First-principles data

| Crystal | System | Theory | Remark | Result |
|---|---|---|---|---|
| amorphous Al2O3 surface with an OH density of 7.2 nm⁻² | reaction O-H* + HfCpCl3 → O-Hf(C5H5)Cl2* + HCl (HfCpCl3 = trichloro(cyclopentadienyl)hafnium), in-plane cell area 1.11 nm² | rev-vdW-DF2//r2SCAN+rVV10 | not checked against measurements; one patch of a glass that a learned potential made; other bonds change too; the slab has a lower form | reaction energy from the separated reactants to the adsorbed products -1.04 eV; reaction energy from the separated reactants to the separated products -0.56 eV; E_des of the gaseous product 0.48 eV |
| amorphous InGaZnO4 (cooled at 270 K/ps) | O atom (bonded to 1 Ga and 3 Zn; 2.84 Å from the defect) at an O vacancy holding one H (charge -1; as H on metal; the missing O was bonded to 2 In and 2 Zn; nearest metals Zn at 1.7 Å, Zn at 1.9 Å, In at 2.7 Å, In at 2.7 Å and Ga at 3.2 Å) | r²SCAN | not checked against measurements; a learned potential made the glass; metals trap two of the electrons, and in HSE06 such forms are almost never as stable as charge +1; includes a lasting rearrangement of the glass; without the cell's charged background, about 0.2 eV higher per unit of positive charge; with the core hole its sign may differ | O 1s binding energy shift without final-state effects, relative to the O average in the defect-free film 0.49 eV; ΔEB(O 1s, initial state) with respect to the same site in the defect-free cell 0.23 eV |
| Ga-Zn-O in the amorphous phase (Ga:Zn at. ratio 2:1) | Zn atom (neighbours O at 1.93, 1.95 and 2.04 Å; H at 1.92 Å; nearest metal Zn at 2.95 Å; 1.92 Å from the defect) at an O vacancy holding one H (charge 0; as H on metal; the missing O was bonded to 2 Ga and 1 Zn; nearest metals Zn at 1.9 Å, Ga at 2.0 Å, Ga at 2.5 Å, Ga at 2.7 Å and Ga at 3.2 Å) | LAK on r2SCAN geometries | not checked against measurements; a learned potential made the glass; the isotropic part lacks core polarization; this form is never the stable one in HSE06 | isotropic ⁶⁷Zn hyperfine coupling constant 14.5 MHz; zinc-67 principal hyperfine parameter A of smallest magnitude 12.3 MHz; ⁶⁷Zn hyperfine tensor eigenvalue of second-largest magnitude 12.9 MHz; largest-magnitude principal value of the ⁶⁷Zn hyperfine tensor 18.4 MHz |
| Σ9(5 5 11)/(1 1 13)[1-10] asymmetric tilt grain boundary of fcc rhodium | - | RPBE | the same calculation in r2SCAN missed its lab check; may depend on the cell's size | interfacial energy of the grain boundary 1.065 J/m2 |